Calculated properties

With r²SCAN, we obtain for Al<sub>5</sub>InSc<sub>6</sub> (C2/m) a near-Fermi-level density of states (DOS, window half-width ≈ 0.4 eV) of 0.494 states/eV per atom. With HSE, we obtain for Vac<sub>V</sub><sup>0</sup> in O<sub>5</sub>SrTiV (C2/c) (32-atom supercell) a near-Fermi-level density of states (DOS, window half-width ≈ 0.4 eV) of 0.072 states/eV per atom, a spin polarisation of the electronic states near the Fermi level of -99.98 %, a net spin magnetization integrated over the cell of 1 μB and a maximum site-projected spin moment of 0.259 μB. With r²SCAN, we obtain for Cr<sub>2</sub>ScW<sub>3</sub> (Cm) a near-Fermi-level density of states (DOS, window half-width ≈ 0.4 eV) of 0.746 states/eV per atom and a mixing enthalpy with respect to C2/m ScCr<sub>5</sub> and C2/m ScW<sub>5</sub> of -5.478 meV/atom. With HSE, we obtain for CdPd17Te12 (Amm2) a near-Fermi-level density of states (DOS, window half-width ≈ 0.4 eV) of 0.399 states/eV per atom. With SCAN+rVV10, we obtain for Cd<sub>4</sub>FeOTe<sub>4</sub> (I-4) (remark: doubtful: the run may have ended in a false, metastable or unconverged electronic or spin state) a near-Fermi-level density of states (DOS, window half-width ≈ 0.4 eV) of 0.279 states/eV per atom and a spin polarisation of the electronic states near the Fermi level of -92.20 %. Calculations on As<sub>2</sub>PS<sub>6</sub> (P-31m) with r²SCAN+D3(BJ) yield a near-Fermi-level density of states (DOS, window half-width ≈ 0.4 eV) of 0.273 states/eV per atom, a Hill-averaged shear modulus G<sub>H</sub> of 14.58 GPa, an E<sub>VRH</sub> of 38.19 GPa and a polycrystalline Poisson's ratio ν (Hill average) of 0.310. With SCAN, we obtain for Hg<sub>Ga</sub> in AgAl<sub>5</sub>Ga (P4/mmm) (1/4 substitution) a near-Fermi-level density of states (DOS, window half-width ≈ 0.4 eV) of 0.376 states/eV per atom. Calculations on Pt<sub>Mg</sub><sup>0</sup> in MgPtZr<sub>2</sub> (P4mm) (32-atom supercell) with r²SCAN+SOC yield a near-Fermi-level density of states (DOS, window half-width ≈ 0.4 eV) of 0.520 states/eV per atom.